Computed values

Within r2SCAN, SrMg2F6 (P-31m) (calculated at 600 K) is found to have a frequency below which heat is carried in 100 nm grains (50%) of 75 cm-1 and a frequency below which heat is carried in 100 nm grains (90%) of 245 cm-1. BiMg2IrO8 (Cmmm) (at 300 K) was studied in r2SCAN, where its lattice thermal conductivity within one 100 nm grain (a) equals 6.3 W/(m K), its lattice thermal conductivity within one 100 nm grain (b) equals 5.0 W/(m K) and its lattice thermal conductivity within one 100 nm grain (c) equals 11 W/(m K). wurtzite CoO was studied in r2SCAN+U, where its highest phonon frequency equals 573 cm-1, its mean phonon frequency equals 321 cm-1, its Debye temperature of the mean phonon frequency equals 616 K, its widest phonon gap equals 143 cm-1, its zero point energy equals 59.7 meV/atom and its isochoric specific heat at 298 K equals 0.530 J/(g K). When CoO (Fm-3m) is measured, the Debye temperature is 517 K (298 K, from elastic constants). Within r2SCAN, (NH4)2NaAlF6 (Fm-3m) is found to have a calculated band gap of 7.63 eV.